Calculated properties

chalcopyrite AgInS2 [I-42d], Hf substituting for Ag, 1 in 8 | DFT-HSE06 | calculated widest gap near the Fermi level 0.984 eV | calculated gap between filled and empty levels 0.000 eV [measured: undoped AgInS2 (tetragonal chalcopyrite, I-42d): band gap = 1.87 eV]
rhombohedral TlRuF₆ [R3̄, No. 148], Pd-for-Ru substitution, 1/4 substitution | PBEsol+DMFT | largest lasting moment of a d shell in the paramagnet 2.638 μB | largest instantaneous moment of a d shell 2.855 μB
La4PdAg3 [P4/mmm], (110) surface, 7.9 Å film | DFT-HSE06 | calculated band gap 0.00 eV
tetragonal Ga₂Ti₂Mg [P4/mbm, No. 127], (100) facet, film thickness 3.5 Å | DFT-r2SCAN | calculated band gap 0.00 eV
monoclinic Co₂Ir₃Ru₂ [C2/m, No. 12] | PET-OMat-S (machine-learned potential) | formation energy 0.04 eV per atom
CsNiCl3-type rubidium cobalt trichloride, (112̄0) facet, film thickness 13.8 Å | HISS | net magnetic moment 0.60 μB per atom
orthorhombic NiSrF₄ [Cmc2₁, No. 36], (010) facet, film thickness 7.2 Å | DFT-PBEsol (remark: not the ground state) | ionization potential 5.66 eV
tetragonal Sn₂InPt₉ [P4/mmm, No. 123], Al-for-Pt substitution (site 3 of 4), 1/36 substitution | DFT-r2SCAN | lattice constant a 4.035 Å | lattice constant c 11.98 Å | mean distance from the doped site to its 12 nearest neighbours 2.802 Å | change in volume per atom 0.086 %